Calculated properties

[PBEsol] W7Nb (P-4m2): volume = 16 Å³ per atom
[r²SCAN+rVV10] rhombohedral cadmium tin sulfide CdSnS2 (R3m), -1.5% uniaxial strain parallel to [1-100]: calculated band gap = 0.7 eV
[MACE-MPA-0 (machine-learned potential)] wurtzite CdTe (P63mc): shear modulus (Hill average) = 11.72 GPa, Young's modulus (Hill average) = 31.44 GPa, elastic constant C11 = 49.78 GPa, elastic constant C12 = 28.60 GPa, elastic constant C13 = 20.29 GPa, elastic constant C33 = 60.01 GPa [lab value: CdTe (F-43m): shear modulus = 14.2 GPa, Young's modulus = 36.5 GPa (polycrystal, 298 K, hot-pressed Irtran)]
[PBE] cubic Mo-Pt compound MoPt (Pm-3m): density of states within about 0.2 eV of the Fermi level = 1.718 states/eV per atom
[PBE] HfTiB2 (P21/m), +0.5% biaxial strain in the (001) plane: volume = 12 Å³ per atom
[PET-MAD-S 1.6 (machine-learned potential)] orthorhombic cadmium tin magnesium oxide Cd2SnMgO4 (Pmm2), (001) in-plane biaxial strain of +1.6%: volume = 16 Å³ per atom
[LDA] AgCu2Al (P-6m2): calculated band gap = 0.0 eV
[MACE-MPA-0 (machine-learned potential)] monoclinic ordered Sn0.2Ge0.8S (Cm): bulk modulus = 38 GPa
[SevenNet-0 (machine-learned potential)] orthorhombic tungsten platinum oxide WPtO4 (Cmmm) (remark: doubtful: it relaxed to a cell whose proportions differ from the given one's by over 8%): bulk modulus = 237 GPa
[PET-OMAD-S (machine-learned potential)] tetragonal Ga3AsSb2 (I-4m2), at the lattice parameters of In3AsSb2: bulk modulus = 20 GPa
[PBE] orthorhombic Sr2Zr2SSe5 (Amm2): energy of formation = -1.5 eV per atom
[vdW-DF-cx] AuGa3 (Pm-3n), at 10 GPa: volume = 16 Å³ per atom
[HSE06+D3(BJ)] Bi2Sb2SeTe5, two-dimensional structure, uniaxial strain of +0.75% parallel to the shortest primitive vector: ionization potential = 5.4 eV
[PBEsol] rhombohedral ordered Mg0.4Zn0.6S (R3m), (0001) in-plane biaxial strain of -1.5%: calculated smallest direct gap = 2.308 eV
[PBEsol] Y2Se2Te (I-4m2), at 2 GPa: lattice constant a = 4.255 Å, lattice constant c = 17.46 Å, density = 4.866 g/cm³, mean distance to the nearest neighbour = 2.752 Å, shortest distance from Se to its first shell of neighbours = 2.660 Å, longest distance from Se to its first shell of neighbours = 2.770 Å
[HSE06@PBE] monoclinic SnGe2Te3 (C2/m): calculated smallest direct gap = 0.609 eV
[rev-vdW-DF2] trigonal HfSnS3Se (P3m1): density = 5.638 g/cm³, mean distance to the nearest neighbour = 2.590 Å, lattice constant a = 3.680 Å, lattice constant c = 11.86 Å, mean distance from the Sn site to its 6 nearest neighbours = 2.593 Å
[vdW-DF-C09] trigonal tantalum tungsten molybdenum carbide Ta2WMo2C5 (P3m1), +3% equibiaxial strain in (0001), other strain components zero: density of states within about 0.2 eV of the Fermi level = 0.429 states/eV per atom
[GW (G0W0@PBEsol)] InGa2Al3N6 (Cm), +3% uniaxial strain along [100]: calculated smallest direct gap = 3.457 eV
[PBEsol] 4H-C, -0.8% uniaxial strain parallel to [0001]: calculated band gap = 4.4 eV [lab value: C (diamond, Fd-3m): band gap = 5.47 eV (undoped)]
[AM05] RbCuAlN2 (P-4m2), +0.5% biaxial strain in the (001) plane: net moment = 0.1 μB per atom
[PBEsol] orthorhombic SnGe2SiO8 (Pmmm) (remark: doubtful: it includes the strain energy of another functional's geometry): energy of formation = -1.9 eV per atom
[HSE06+D3(BJ)] BiSbN2F2, two-dimensional structure, at the lattice parameters of BiAsN2F2: ionization potential = 6.7 eV
[PBE] tetragonal W4BSe (I-4m2): volume = 15 Å³ per atom
[PBE] vacancy-ordered double perovskite Rb2SeBr6: shear modulus (Hill average) = 4.97 GPa, Young's modulus (Hill average) = 12.68 GPa, elastic constant C11 = 14.62 GPa, elastic constant C12 = 6.89 GPa, elastic constant C44 = 5.88 GPa
[PBE+D3(BJ)] monoclinic In4Ga2NAs5 (C2): energy of formation = -0.1 eV per atom
[rev-vdW-DF2] rhombohedral SnMoS2Se2 (R3m): volume = 22 Å³ per atom
[PBE] tetragonal DyBi2O4Br (P4/mmm): largest spin moment on one atom = 4.823 μB
[PBEsol] triclinic tantalum niobium oxide TaNbO5 (P1), P1 ordered phase, 33% dissimilar pairs (remark: doubtful: the cell may not be fully relaxed): volume = 14 Å³ per atom
[PET-OMat-S (machine-learned potential)] gallium phosphide GaP, -2% uniaxial strain parallel to [110]: energy relative to the unstrained cell = 3.565 meV/atom, uniaxial stress, positive in tension = -2.724 GPa
[PBEsol] 10H-SiC (P3m1): lowest optical phonon at the zone centre (negative if imaginary) = 89.82 cm⁻¹, mean electronic relative permittivity = 7.173 [lab value: SiC (3C, F-43m): electronic permittivity = 6.52 (300 K)]
[revPBE] GaAl2Sb2As (Imm2): volume = 28 Å³ per atom